Computed values

Within DFT (LDA), Al3NPAs (space group P3m1) is found to have a min. optical phonon freq. at Γ (imag. as negative) of 78.17 cm^-1. Within HSE06@PBE, a 2D slab of ordered ZrS₀.₅Se₁.₅ is found to have a calculated minimum direct band gap of 1.724 eV. Within DFT-PBEsol, Pb2HfZrO6 (space group Fm-3m) (on the lattice of Pb2HfTiO6) is found to have a calculated E_gap of 2.33 eV. ordered W₀.₅Mo₀.₅O₃ (space group Cmm2) (+1.5% axial strain in the [001] direction) was studied in WC, where its calculated minimum direct band gap equals 0.949 eV.